At the HSE06+D3(BJ) level, the H interstitial near the amorphous HfO₂/monolayer WS₂ interface (4.3 Å into the amorphous HfO2 from interface 1, bonded to 1 Hf + 1 O at charge +1, bonded to 2 Hf at charge -1) (remark: one site in one model; a metastable level; its depth differs with its charge; this method missed its lab check) shows a transition level above valence band of monolayer WS2 (0/-1) of 0.35 eV, a transition level below conduction band of monolayer WS2 (0/-1) of 1.72 eV, a transition level above valence band of amorphous HfO2 (0/-1) of 1.64 eV and a transition level below conduction band of amorphous HfO2 (0/-1) of 3.92 eV.
According to DFT (PBEsol), Ir-site Cu at the commensurate IrAl(110)/TaN(0001) heterointerface, with TaN in the WC structure type and Ta-terminated (one solute atom per 1.14 nm², matched at 9:16 surface cells, rotated by 5.9°, TaN strained by -0.4% and -4.2%) (remark: the same calculation in r2SCAN missed its lab check; an idealized interface, with no sites tried inside the TaN; the conductor would break within itself first) has a Rice-Wang change in the work of separation per solute atom (negative if embrittling) (solute on the IrAl fracture surface) of -0.61 eV.
At the r2SCAN meta-GGA level, Co_Ti in rutile titanium(IV) oxide in P4₂/mnm (net spin 2 μB at charge +1 and 1 μB at charge 0) (remark: one charge is never the lowest (negative U); the same atoms are lower as another defect; one charge would lose its carrier to a band; depends on the cell's size; such energies were too low in their lab check) shows a vertical emission energy if radiative (electron capture at charge +1) of 1.64 eV.
At the PBEsol on HSE06 geometries level, a C dangling bond (backed by three Si) with N in place of the C (charge 0; 0.9 Å into the 4H-SiC from the interface at the C face (000-1) of 4H-SiC; nearest its centre are N at 0.0 Å, Si at 1.8 Å and Si at 1.8 Å) in a stack of SiO₂ on 4H-SiC(0001) and (000-1) (remark: atoms' shifts narrowly missed their lab check; one small model of the interface) shows an initial-state Si 2p binding-energy shift caused by the defect (mean over 3 atoms 1.8 Å from the defect's centre) of 0.36 eV, an initial-state C 1s binding-energy shift caused by the defect (mean over 3 atoms 2.9 Å from the defect's centre) of -0.04 eV, an initial-state C 1s binding-energy shift caused by the defect (mean over 3 atoms 3.0 Å from the defect's centre) of 0.10 eV, an initial-state C 1s binding-energy shift caused by the defect (mean over 3 atoms 3.1 Å from the defect's centre) of 0.11 eV, an initial-state O 1s binding-energy shift caused by the defect (mean over 2 atoms 3.3 Å from the defect's centre) of -0.04 eV and an initial-state Si 2p binding-energy shift caused by the defect (mean over 2 atoms 3.4 Å from the defect's centre) of 0.00 eV.
According to r2SCAN meta-GGA, an O atom (bonded to 5 In; 2.48 Å from the defect) at an O vacancy holding two H (charge +2; as one H on metal and a hydroxyl; the missing O was bonded to 3 In; nearest metals In at 2.2 Å, In at 2.3 Å, In at 2.4 Å, In at 3.2 Å and In at 3.2 Å) in glassy In₂O₃ (remark: not checked against measurements; a learned potential made the glass; without the cell's charged background, about 0.2 eV higher per unit of positive charge; with the core hole its sign may differ) has an initial-state O 1s binding-energy shift (relative to its element's mean in the defect-free film) of 0.45 eV and an initial-state O 1s binding-energy shift (relative to the same atom without the defect) of 0.53 eV.
According to r2SCAN meta-GGA, the Sc_Ga–Al_Ga pair in wurtzite gallium mononitride (charge 0) has a Bader charge of Ga (one atom 3.9 Å from the defect's centre) of 1.61 e, a Bader charge of Ga (mean over 2 atoms 4.2 Å from the defect's centre) of 1.61 e and a Bader charge of Ga (mean over 2 atoms 4.5 Å from the defect's centre) of 1.61 e.
According to PBE0-D3(BJ)/SMD//B3LYP-D4 with no outer waters and a literature proton hydration energy, [Ce(C₄H₅O₆)(H₂O)₆]²⁺(aq) ⇌ [Ce(C₄H₄O₆)(H₂O)₆]⁺(aq) + H⁺(aq) (ligand, in any protonation state: L-tartrate) (remark: the same calculation in ωB97M-V/SMD missed its lab check; the method's mean absolute error on like measurements is 4.1 log units) has a pKa at 25 °C of 1.2.
At the RPBE ΔSCF on r2SCAN+rVV10 geometries level, a Cl atom (bonded to Ti of the surface) of the adsorbed product of the step ZrCl4 → ZrCl3* + Cl* on pristine TiN (100) facet (coverage 0.86 per nm²) (remark: not checked against measurements; the product may have lower forms) shows a core-level Cl 2p3/2 binding-energy shift (relative to Cl bonded to Zr in gaseous ZrCl4, after adding the adsorbate-free surface's work function) of -5.22 eV.
At the ωB97M-V//r2SCAN+rVV10 level, PH3 adsorbed on bare GaP(110) (coverage 0.80 per nm², intact) (remark: the same calculation in r2SCAN+rVV10 missed its lab check) shows an adsorption energy (negative if bound) of -0.83 eV.
At the r2SCAN+rVV10 level, a 3-layer stack of α-In2Se3-type In2S3 (fourfold side down) in AbBcA BaAcB AbBcA stacking (sites lettered from the bottom, anions in capitals) shows a lattice constant (fixed at the lone layer's) of 3.868 Å.
At the r2SCAN meta-GGA level, Zn_Al in PtAl₂ (platinum dialuminide) in Fm-3m (remark: not checked against measurements) shows a solution energy (against bulk Zn and bulk Al) of 0.84 eV.
At the DFT (PBEsol) level, a free-standing [111] NW (diameter 1.47 nm) of CoAl (cobalt monoaluminide) in Pm-3m (74 atoms per repeat, as Al37Co37) shows a mean change in bond length on relaxing from the ideal cut of -0.6 % and a largest distance between nuclei across the wire of 13.7 Å.
According to LAK on r2SCAN+rVV10 geometries, HfS2 (P-3m1) with As on 1.04% of the S sites (3.1×10²⁰ cm⁻³) (bulk layered crystal, periodic array of neutral dopants, at the undoped r2SCAN+rVV10 lattice, no spin-orbit coupling) (remark: not checked against measurements; the valence band edge is ill-defined) has a shift on doping of the lowest level into which the valence band edge splits (minority spin) of -0.076 eV, a spectral weight of the lowest level into which the valence band edge splits (minority spin) of 57 %, a shift on doping of the second-lowest level into which the valence band edge splits (minority spin) of 0.050 eV, a spectral weight of the second-lowest level into which the valence band edge splits (minority spin) of 27 %, a shift on doping of the third-lowest level into which the valence band edge splits (minority spin) of 0.941 eV and a spectral weight of the third-lowest level into which the valence band edge splits (minority spin) of 9 %.
According to HSE06 hybrid DFT, the La_Al–Ga_Al pair in α-aluminum(III) oxide (charge +1, spin 1/2, about C1 symmetry, nucleus: La with 10 O at 2.14 to 3.04 Å, part of the defect, 4.16 Å from the atom with the most spin) (remark: the isotropic part lacks core polarization) has a principal ¹³⁹La hyperfine value (smallest in size) of -5.31 MHz, a principal ¹³⁹La hyperfine value (middle in size) of -5.67 MHz and a principal ¹³⁹La hyperfine value (largest in size) of 114 MHz.
According to HSE06 hybrid DFT, the Mg_C–B_C pair in cubic diamond (carbon) (charge +1, spin 1, about C3v symmetry, nucleus: B with 3 C at 1.53 Å and 1 Mg at 1.87 Å, part of the defect, 3.26 Å from the atom with the most spin) has a quadrupole coupling eQVzz/h of ¹¹B of 4.86 MHz, a field-gradient asymmetry η of 0.00, a net spin on the atom (in its Voronoi cell) of -0.003 electrons, a net s spin on the atom (in its PAW sphere) of -0.002 electrons and a net p spin on the atom (in its PAW sphere) of 0.001 electrons.
At the rev-vdW-DF2 level, the band of the in-plane vibration of H bonded to three Mo (the lower in wavenumber of 2 such; one mode per cell) at the reacting site after the step NMe2* → MeN=CH2* + H* (earlier: NMe2 is adsorbed alone) on bare Mo(110) (1.1 nm² cell) (remark: not checked against measurements; the product may have lower forms) shows an infrared intensity (per cell, field normal to the surface) of 0.0 km/mol.
At the HSE06 hybrid DFT level, missing As atom near the interface of a HfO₂ film on GaAs(110) (0.9 Å into the GaAs from interface 1, the upper (110) face of GaAs against HfO2, at a site bonded to 3 Ga + 1 Hf) (remark: one site in one model; a metastable level; this method missed its lab check) shows a transition level above valence band of GaAs (+3/+2) of 0.29 eV, a transition level below conduction band of GaAs (+3/+2) of 0.96 eV, a transition level above valence band of amorphous HfO2 (+3/+2) of 3.77 eV and a transition level below conduction band of amorphous HfO2 (+3/+2) of 1.78 eV.
According to r2SCAN meta-GGA, an O atom (bonded to 2 In and 1 Ga; 2.75 Å from the defect) at an O vacancy holding one H (charge +1; as H on metal; the missing O was bonded to 2 In and 1 Ga; nearest metals In at 1.9 Å, Ga at 2.0 Å, In at 2.5 Å, In at 3.4 Å and In at 3.4 Å) in amorphous oxide of In and Ga in the atomic ratio 2:1 (remark: such values missed their lab check; a learned potential made the glass) has a quadrupole coupling C_Q of ¹⁷O of 4.23 MHz and a field-gradient asymmetry η of 0.45.
At the r2SCAN meta-GGA level, NiGe (nickel monogermanide) in Pnma (MnP-type structure, axes b < a < c, in tension along [001], other stresses relaxed) shows a transverse strain (perpendicular to the load and to [100], at 8.1% tensile strain) of -2.3 %, a transverse strain (perpendicular to the load and to [100], at 8.5% tensile strain) of -2.3 %, a transverse strain (perpendicular to the load and to [100], at 8.8% tensile strain) of -2.3 %, a transverse strain (perpendicular to the load and to [100], at 9.1% tensile strain) of -1.9 %, a transverse strain (perpendicular to the load and to [100], at 9.4% tensile strain) of 3.2 % and a transverse strain (perpendicular to the load and to [100], at 10% tensile strain) of 2.8 %.
According to HSE06 on r2SCAN geometries, an O atom (bonded to 2 In and 1 Ga at 1.88 to 2.04 Å) in a-In–Ga–Zn–O with cation ratio In:Ga:Zn = 2:3:1 (defect-free, quenched sample 5) (remark: such values missed their lab check; a learned potential made the glass) has a quadrupole coupling C_Q of ¹⁷O of 5.55 MHz.
According to PBEsol on rescaled r2SCAN geometries, a free-standing 0.64 nm diameter [110] nanowire of Mo3Al in Pm-3n (15 atoms per repeat, as Al4Mo11, 300 K, current along the wire) (remark: not checked against measurements) has a ballistic conductance (Fermi level shifted by -0.2 eV) of 1.74 G₀, a ballistic conductance (Fermi level shifted by -0.1 eV) of 1.25 G₀, a ballistic conductance (Fermi level shifted by +0.1 eV) of 2.51 G₀ and a ballistic conductance (Fermi level shifted by +0.2 eV) of 3.04 G₀.
According to r2SCAN meta-GGA, wurtzite GaN co-doped with Mg (25% of cation sites) and Sn (25% of cation sites) (stress-free, one quasi-random Ga24Mg12Sn12N48 cell, uniform polarization reversal through the layered hexagonal structure) (remark: not checked against measurements) has a switching barrier of 290.4 meV per formula unit, an energy of the reversed state relative to the start, with the dopants left in place of 6.0 meV per formula unit and a spontaneous polarization (half the charge switched along c) of 121.0 μC/cm².
According to r2SCAN meta-GGA, a Ga atom (bonded to 4 O; 3.12 Å from the defect) at an O vacancy holding one H (charge -1; as H on metal; the missing O was bonded to 1 In, 1 Ga and 1 Zn; nearest metals Ga at 1.5 Å, In at 1.8 Å, Zn at 2.3 Å, In at 3.4 Å and Ga at 3.6 Å) in amorphous In-Ga-Zn oxide (In:Ga:Zn = 1:4:1) (remark: not checked against measurements; a learned potential made the glass; metals trap two of the electrons, and in HSE06 such forms are almost never as stable as charge +1; without the cell's charged background, about 0.2 eV higher per unit of positive charge; with the core hole its sign may differ) has an initial-state Ga 1s binding-energy shift (relative to its element's mean in the defect-free film) of -0.31 eV and an initial-state Ga 1s binding-energy shift (relative to the same atom without the defect) of -0.14 eV.
According to r2SCAN meta-GGA, a Ga atom (bonded to 4 O at 1.81 to 1.89 Å) in amorphous oxide of Ga and Zn in the atomic ratio 5:1 (defect-free, quenched sample 4) (remark: such values missed their lab check; a learned potential made the glass) has a quadrupole coupling C_Q of ⁷¹Ga of -18.3 MHz and a field-gradient asymmetry η of 0.43.
At the B2GP-PLYP-D3(BJ)//ωB97X-D3(BJ) level, the gas-phase dissociation Sn(dmae)2 → Sn(dmae) + dmae (dmae: 2-dimethylaminoethoxo) (remark: not checked against measurements) shows a bond dissociation energy at 0 K of 4.18 eV.
According to r2SCAN-D4//ωB97X-D3(BJ), the gas-phase silylation MoH2Cp2 + Si2Cl6 → MoH(SiCl3)Cp2 + SiHCl3 (remark: not checked against measurements; part of the path wasn't followed, so the barrier may be higher) has an activation enthalpy at 298 K (from separated reactants, singlet path) of 76.5 kJ/mol.
According to HSE06 on r2SCAN geometries, an O atom (bonded to 1 In and 3 Zn; 2.41 Å from the defect) at an O vacancy holding two H (charge 0; as two H on metals; the missing O was bonded to 3 In and 1 Zn; nearest metals In at 1.7 Å, Zn at 2.3 Å, In at 2.4 Å, In at 2.7 Å and In at 3.6 Å) in amorphous In-Zn oxide (In:Zn = 1:3) (remark: such values missed their lab check; a learned potential made the glass) has a quadrupole coupling C_Q of ¹⁷O of 3.14 MHz.
At the DFT-LDA level, a parallel bilayer of GaSe-type AlSe on ZrS2 midway between AbC AbbA and AbC BccB stacking (sites lettered from the bottom, anions in capitals, strained to a common lattice) (remark: not checked against measurements) shows an energy relative to AbC AbbA stacking of 23.34 meV per unit cell, an interlayer spacing between the facing atomic planes of 3.082 Å and an electrostatic potential step (vacuum above minus below) of 161.3 mV.
According to DD-RSH-CAM, Re on Zr's site in HfZrO4 in P21 (an ordered alloy) has a distance from the Re atom to its nearest neighbour, O (charge 0) of 1.99 Å, a displacement of the Re atom from the lattice site (charge 0) of 0.27 Å, a distance from the Re atom to its nearest neighbour, O (charge -1) of 2.01 Å, a displacement of the Re atom from the lattice site (charge -1) of 0.40 Å, a distance from the Re atom to its nearest neighbour, O (charge -4) of 2.00 Å and a displacement of the Re atom from the lattice site (charge -4) of 1.00 Å.
At the B2GP-PLYP-D3(BJ)//ωB97X-D3(BJ) level, gaseous Zr(OMe)4(PH3) (name: tetramethoxo(phosphine)zirconium) (remark: not checked against measurements; the ion is at best metastable) shows an adiabatic electron affinity of -0.46 eV and an anion vertical detachment energy of 0.66 eV.
According to HISS, Sb on Si's site near the interface of SiO2 on Si0.75Ge0.25(001) strained to Si (1.7 Å into the amorphous SiO2 from interface 1, at a site bonded to 4 O, Fermi level at the VBM of Si0.75Ge0.25, against rhombohedral Sb and Si) (remark: one site in one model; not checked against measurements) has a formation energy (charge -1) of 6.40 eV.
At the DFT (PBEsol) level, the band of the O-H stretch of weakly hydrogen-bonded OH bonded to Si (one mode per cell) at the reacting site after the step O-H* + Mo(NMe2)4 → O-Mo(NMe2)3* + HNMe2 on α-cristobalite SiO₂(101) slab bearing 4.9 single silanols (≡Si-OH) per square nanometer of surface (1.6 nm² cell) (remark: such values missed their lab check in r2SCAN+rVV10; the product may have lower forms) shows a harmonic wavenumber of 3550 cm-1.